## HfTiSi2O8 (space group Imm2)
PBEsol results
density: 5.894 g/cm3
average nearest-neighbor distance ⟨d$_{NN}$⟩: 1.800 Å
a-axis length: 6.199 Å
unit-cell parameter b: 6.367 Å
lattice parameter c: 5.861 Å
avg. distance from Si to its 6 NNs: 1.829 Å

## Al$_9$In$_3$S$_{14}$ (space group Pm, no. 6)
PBEsol results
density: 3.432 g/cm3
average nearest-neighbor distance ⟨d$_{NN}$⟩: 2.411 Å
a-axis length: 9.289 Å
unit-cell parameter b: 3.472 Å
lattice parameter c: 16.08 Å
angle β between the conventional lattice vectors a and c: 104.9 °

## beta-Nb2C (space group P-31m)
PBEsol results
density: 7.998 g/cm3
average nearest-neighbor distance ⟨d$_{NN}$⟩: 2.168 Å
a-axis length: 5.378 Å
lattice parameter c: 4.919 Å
avg. distance from C to its 6 NNs: 2.174 Å
expt.: a = 5.417, c = 4.972 Å (hexagonal); Nb2C (phase not stated): density 7.8 g/cm³

## As$_2$Hf$_3$ (space group C2/m, no. 12)
PBEsol results
density: 11.99 g/cm3
average nearest-neighbor distance ⟨d$_{NN}$⟩: 2.679 Å
a-axis length: 14.13 Å
unit-cell parameter b: 3.594 Å
lattice parameter c: 9.951 Å
angle β between the conventional lattice vectors a and c: 131.3 °

## Zr2SnGeO8 (space group P2/m)
PBEsol results
density: 5.870 g/cm3
average nearest-neighbor distance ⟨d$_{NN}$⟩: 2.000 Å
a-axis length: 4.740 Å
unit-cell parameter b: 3.149 Å
lattice parameter c: 9.511 Å
angle β between the conventional lattice vectors a and c: 91.07 °

## Al3GaO6 (space group Cm)
PBE results
density: 4.125 g/cm3
average nearest-neighbor distance ⟨d$_{NN}$⟩: 1.832 Å
a-axis length: 12.05 Å
unit-cell parameter b: 2.966 Å
lattice parameter c: 5.730 Å
angle β between the conventional lattice vectors a and c: 104.1 °

## Ba$_4$Cl$_3$F$_4$I (space group I4mm, no. 107)
PBEsol results
density: 4.888 g/cm3
average nearest-neighbor distance ⟨d$_{NN}$⟩: 2.853 Å
a-axis length: 6.270 Å
lattice parameter c: 14.84 Å
avg. distance from I to its 18 NNs: 3.794 Å
avg. distance from Cl to its 18 NNs: 3.742 Å

## GeN$_4$SnZn$_2$ (space group Pc, no. 7)
PBE results
density: 6.129 g/cm3
average nearest-neighbor distance ⟨d$_{NN}$⟩: 1.968 Å
a-axis length: 5.396 Å
unit-cell parameter b: 6.666 Å
lattice parameter c: 5.697 Å
angle β between the conventional lattice vectors a and c: 90.06 °